Calculated properties

compound, case, method, highest harmonic frequency [1/cm]
aqueous [V(C5H7O2)(H2O)4]²⁺, "octahedral, triplet, ligand bound by 2 carbonyl O; ligand, in any protonation state: acetylacetonate", B3LYP-D4/C-PCM with no outer waters, 3811
aqueous [In(C3H4N2)2(OH)(H2O)3]²⁺, "octahedral, singlet, ligand bound by 2 ring N, protonated at ring N ×2; ligand, in any protonation state: imidazole", B3LYP-D4/C-PCM with no outer waters, 3814
[Zr(C5H7O2)2(H2O)4]²⁺(aq), "square antiprismatic, singlet, ligand bound by 4 carbonyl O; ligand, in any protonation state: acetylacetonate", B3LYP-D4/C-PCM with no outer waters, 3818
[Pb(C2H7NO)2(H2O)]²⁺(aq), "roughly square pyramidal, singlet, ligand bound by 2 alcohol OH and 2 amine N, protonated at coordinated alcohol O ×2; ligand, in any protonation state: ethanolamine", B3LYP-D4/C-PCM with no outer waters, 3841
[Ba(C2H5O7P2)(H2O)6]- (solvent: water), "distorted dodecahedral, singlet, ligand bound by 2 phosphoryl O, protonated at alcohol O and phosphoryl O; ligand, in any protonation state: 1-hydroxyethane-1,1-diphosphonate", B3LYP-D4/C-PCM with no outer waters, 3851
[WOF(OH)4]²⁻ in aqueous solution, "octahedral, S = 1/2", B3LYP-D4/C-PCM with no outer waters, 3814
Y(H3SiO4)2(H2O)6⁺ (aq), "dodecahedral, singlet, ligand bound by 2 O, protonated at O ×6; ligand, in any protonation state: silicate", B3LYP-D4/C-PCM with no outer waters, 3841
aqueous [V(C2H4O2)(OH)(H2O)4]²⁺, "octahedral, triplet, ligand bound by 1 carboxyl O, protonated at carboxyl O; ligand, in any protonation state: acetate", B3LYP-D4/C-PCM with no outer waters, 3820